Crystal & Symmetry & System & Functional & Remark & Result \\
\hline
bare RuAl(110) surface & - & Ta atom (bonded to 5 F, and to 2 Ru and Al of the surface) of intact adsorbed TaF5, surface coverage 1.00 nm⁻² & r²SCAN ΔSCF on r²SCAN+rVV10 geometries & not checked against measurements; less sure for a transition metal in a compound & shift in Ta 4f7/2 core ionisation energy (binding energy plus adsorbate-free surface work function) relative to tantalum attached to 5 F in TaF₅ gas -5.81 eV; Ta 4f7/2 binding-energy shift excluding final-state relaxation, with the pre-adsorption surface work function added (reference: Ta bonded to 5 F in gas-phase TaF₅) -1.67 eV; final-state (FS) term of the Ta 4f7/2 CLS (ref. Ta bound to 5 F in TaF₅ gas, adsorbate-free surface WF added) -4.14 eV \\
gas-phase ion-pair formation e⁻ + MoMeCl4 → MoCl4⁻ + CH3⁺ + e⁻ & - & - & r²SCAN-D4//ωB97X-D3(BJ) & not checked against measurements & thermochemical onset at 0 K 8.60 eV \\
the gas-phase reaction Nb(OiPr)5 + NH3 → Nb(NH2)(OiPr)4 + iPrOH & - & - & r²SCAN-D4//PBE0-D3(BJ) & not checked against measurements & heat of reaction at 298 K (ΔH, negative if exothermic) 52.4 kJ/mol \\
pristine tungsten (100) surface & - & recoil ejection of W from the surface, W PKA (outermost, 9 W–W bonds to the surface), E_PKA = 8.911 eV at 0° to the outward normal, 0.80 nm² cell, 0 K, 1 trajectory & r²SCAN molecular dynamics & - & change in potential energy ΔU at t = 192.06 fs 7.75 eV; change in potential energy ΔU at t = 246.06 fs 8.10 eV \\
the gas-phase dissociative ionization e⁻ + Et2O → OEt⁺ (rearranged) + C2H5 + 2 e⁻ & - & parent molecule: diethyl ether & ωB97M-V//ωB97X-D3(BJ) & - & thermochemical onset at 0 K 9.80 eV \\
SiH₂N(CH₃)₂ adsorbed on the Si-terminated TiSi(210) surface (b < c < a) & - & - & optB88-vdW//rev-vdW-DF2 & the same calculation in rev-vdW-DF2 missed its lab check & reaction energy of formation from gaseous CH₄, NH₃, SiH₄ and H₂ 0.00 eV \\
TS3 for Ge–Si bond cleavage in GeH(SiH₃)F-SiH₃ (SiGe cluster model) by aqueous OH⁻ & - & 3 further explicit waters, etchant at 1 mol/L, associative path; at this point: H transfer & B3LYP-D4/C-PCM & - & r(Ge–Si_leaving) 4.194 Å; modulus of the imaginary frequency ω_i 1049 cm-1 \\
VSi₂ & P6₂22 & Pt at the Si position (Pt(Si)) & r²SCAN & - & relaxation volume V_rel calculated with a supercell of 243 lattice sites 6.5 Å3; separation between the defect atom and its nearest Si neighbour 2.46 Å; Q_Bader(Pt), defect atom -1.53 e \\
Hf₄NiP & P4/mcc & structure optimized with r2SCAN & PBEsol + Boltzmann transport with a constant mean free path & not checked against measurements & transverse Lorentz-force magnetoresistance Δρ/ρ (mean over three axes, B × MFP = 100 T nm) 4.5 %; transverse Lorentz-force magnetoresistance Δρ/ρ (mean over three axes, B × MFP = 1000 T nm) 100 %; orbital Δρ/ρ (B ∥ I, three-axis average, Bℓ = 100 T nm) 1.9 %; orbital Δρ/ρ (B ∥ I, three-axis average, Bℓ = 1000 T nm) 30 % \\
Co at the Σ7 (111) twist grain boundary in fcc Cu & - & substituting for Cu, 0.86 solute atoms per nm² & PBEsol + Landauer transport & the same calculation in r2SCAN missed its lab check on pure metals' clean boundaries; the solute hardly binds there; the solute's site lies off the boundary plane; the solute changed the boundary's structure; what a magnetic solute adds depends strongly on the functional; may not be converged & spin-up areal resistance 0.225 fΩ m²; spin-down channel area-specific resistance 0.517 fΩ m² \\
gas-phase reaction GaMe2Cl + NH3 → GaMeCl(NH2) + CH4 & - & - & ωB97M-V//PBE0-D3(BJ) & not checked against measurements & heat of reaction at 298 K (ΔH, negative if exothermic) -51.0 kJ/mol; Δ_rG (298 K, 1 bar) -49 kJ/mol; Δ_rG (500 K, 1 bar) -48 kJ/mol; Δ_rG (700 K, 1 bar) -48 kJ/mol \\
a-InGaZnO₄ (cooling rate 3 K/ps) & - & O atom (bonded to 2 Ga and 1 Zn; 3.16 Å from the defect) at an O vacancy (charge +2; the missing O was bonded to 1 In, 2 Ga and 1 Zn; nearest metals In at 2.2 Å, Zn at 2.4 Å, Ga at 2.5 Å, Ga at 2.8 Å and In at 3.1 Å) & r²SCAN & not checked against measurements; a learned potential made the glass; without the cell's charged background, about 0.2 eV higher per unit of positive charge; with the core hole its sign may differ & O 1s XPS binding energy shift (initial-state approximation) referenced to the mean of all O sites in the defect-free film 0.35 eV; ΔE_B(O 1s, initial state) with respect to the same site in the defect-free cell 0.17 eV \\
reaction Ni(cyclo[CCHCHCHCH])(CH2CHCH2)* → Ni(CH2CHCH2)* + cyclo[CCHCHCHCH]* on Ni-terminated δ-Ni2Si(100) (axes b < a < c) & - & - & RPBE//rev-vdW-DF2 & - & E_a from the adsorbed reactant 0.49 eV \\
ordered GeSe₀.₇₅S₀.₂₅ & P1̄ & Cl at the S position (ClS), ordered alloy, chemical potentials referenced to the elemental phases & r²SCAN+rVV10 with HSE06 band edges & not checked against measurements & energy of defect formation with the Fermi level at the gap centre 0.00 eV; favored charge state for the Fermi level at the gap center 1 e \\
clean Si(100)-p(2×2) with buckled dimers & - & surface Si atom (bonded to 3 Si, and to Cl of the adsorbate; 0.3 Å below the adsorbate-free surface's top heavy atom; one of 2 alike) beside reacted ZrCl4 (split into Cl2Zr (on Si) and 2 × Cl (on Si)), surface coverage 0.85 nm⁻² & HSE06 ΔSCF on r²SCAN+rVV10 geometries & its lab check passed, but had no case like this; other products may be lower & binding energy E_b of the silicon 2p3/2 level with respect to the vacuum level of the surface without adsorbates (calibrated to one measured line) 105.15 eV; ΔE_B(Si 2p3/2) relative to the substrate line 0.85 eV \\
organosilica glass (SiCOH) with equimolar CH3 and Si (model composition Si₂₂C₂₂O₃₃H₆₆) & - & reaction Si-CH3 + H2 → Si-H + CH4 of one molecule with one Si-CH3 bond, pre-reactive complex, one typical scissile bond (1.84 Å), attack at Si bearing 3 O and 1 C, leaving-group C attached to 3 H and 1 Si at 110°, 111° and 113° to the scissile bond & r²SCAN+rVV10 & the glass is a bond-switching model & Si(attacked)–C(leaving) distance 1.84 Å; Si–H distance (attacked atom to the molecule's attacking atom) 3.74 Å; H–H separation between the attacking and transferring atoms of the molecule 0.74 Å; C(leaving)–H(transferred) distance 3.32 Å \\
amorphous Ga-Zn mixed oxide with a molar Ga-to-Zn ratio of 1:2 & - & Ga atom (bonded to 5 O; 2.57 Å from the defect) at interstitial H (charge -1; as a hydroxyl; nearest metals Ga at 2.3 Å, Ga at 2.5 Å, Ga at 2.6 Å, Zn at 3.1 Å and Zn at 3.1 Å) & HSE06 on r²SCAN geometries & such values missed their lab check; a learned potential made the glass; metals trap two of the electrons, and in HSE06 such forms are almost never as stable as charge +1 & ⁷¹Ga quadrupolar coupling constant C_Q 13.1 MHz \\
gaseous iPr & - & name: isopropyl radical & ωB97M-V//ωB97X-D3(BJ) & more diffuse functions might bind the anion more; the ion is at best metastable & carbon 2p content of the orbital containing the added electron in the relaxed negative ion 71 %; hydrogen 1s content of the orbital containing the added electron in the relaxed negative ion 16 %; carbon 2s content of the orbital containing the added electron in the relaxed negative ion 7 %; residual weight of the relaxed anion's extra-electron orbital after projecting out the occupied free-atom shells 6 %; root-mean-square orbital radius r_rms of the excess electron (relaxed anion) 1.8 Å \\
single gas-phase pair of neutral Li and F atoms & - & lowest-energy state found, separate α and β spatial orbitals & scalar-relativistic r²SCAN & - & ⟨S²⟩ at 0.05 Å 0.00; ⟨S²⟩ at 0.07 Å 0.08; ⟨S²⟩ at 0.1 Å 0.34; ⟨S²⟩ at 0.125 Å 0.40; ⟨S²⟩ at 0.15 Å 0.28; ⟨S²⟩ at 0.2 Å 0.00 \\
the gas-phase dissociative ionization e⁻ + MoH2Cl2 → MoH2Cl + Cl⁺ + 2 e⁻ & - & - & PBE0-D3(BJ)//ωB97X-D3(BJ) & not checked against measurements & thermochemical onset at 0 K 16.93 eV \\
gaseous GeMe2Et & - & name: ethyldimethylgermanium & ωB97X-D3(BJ) & - & Ge Hirshfeld charge 0.27 e; Hirshfeld charge per methyl ligand -0.10 e; net Hirshfeld charge on the Et ligand -0.09 e; spin population (Hirshfeld) of the germanium atom 0.73; Hirshfeld spin population of each methyl group bound to the central atom 0.09; ethyl ligand spin population from Hirshfeld analysis 0.10 \\
gas-phase dissociative electron attachment e⁻ + Mg(OH)(OiPr) → Mg(OH) + OiPr⁻ & - & - & CCSD(T)//ωB97X-D3(BJ) & not checked against measurements & thermochemical onset at 0 K 2.42 eV \\
In-Ga-Zn oxide (amorphous, 1:1:2 metal atomic ratio) & - & Zn atom (bonded to 3 O and 1 H; to 4 O without the defect; 1.88 Å from the defect) at an O vacancy holding one H (charge +1; as H on metal; the missing O was bonded to 1 In, 1 Ga and 2 Zn; nearest metals Zn at 1.9 Å, Ga at 1.9 Å, In at 2.2 Å, Zn at 2.4 Å and In at 3.4 Å) & r²SCAN & such values missed their lab check; a learned potential made the glass & ⁶⁷Zn quadrupole coupling constant (C_Q) 30.7 MHz; asymmetry parameter η of the electric field gradient tensor 0.89 \\
pseudomorphic Ge on Si(001) & - & Si atom (bonded to 4 Si at 2.35 to 2.36 Å; 2.1 Å into the Si from the interface) in a stack & r²SCAN ΔSCF on HSE06 geometries & atoms' shifts narrowly missed their lab check; one small model of the interface; the frozen core made Si's shifts 12% too large in test molecules & Si 2p chemical shift from the average binding energy in the bulk-like region of the elemental Si -0.02 eV \\